HSE06 predicts that Ag2GeNiSe4 [I-4, No. 82] (AFM, alternating (001) planes) has a V/N of 25 Å³ per atom. HSE06 predicts that FeMn3Pt3 [P1] (remark: doubtful: it includes the strain energy of another functional's geometry) has a formation enthalpy of -0.3 eV/atom. LDA gives C8H26Al2N4 [P-1, No. 2] a direction-averaged hole mass mh (harmonic mean) of 2.766 m_0. optB88-vdW predicts that T′-La2CuO4 [I4/mmm] (+1.6% biaxial strain in the (100) plane, other dimensions held) has a computed band gap of 0.0 eV. r2SCAN+D3(BJ) predicts that C12H10Cl2HgN2O4 [P-1, No. 2] (-4.5% equibiaxial strain in (001), other strain components zero) has an average electron effective mass of 4.59 m_0. r2SCAN gives ordered Sr2InZn3Sn1.5Ge2.5 [Fmm2, No. 42] ((001) biaxial strain, ε = +0.75%) a mean density of states in a window of roughly ±0.4 eV centred on EF of 0.186 states/eV per atom, a strain-induced change in total energy of 0.990 meV per atom and a mean in-plane stress σ∥ (positive = tensile) of 0.868 GPa. SevenNet-l3i5+D3(BJ) (machine-learned potential) gives Cd3Hg2Se4Te [Imm2] a compression modulus of 45 GPa. PBEsol gives F8SrY2 [P4/mmm, No. 123] (remark: doubtful) a direction-averaged hole mass mh (harmonic mean) of 2.678 m_0.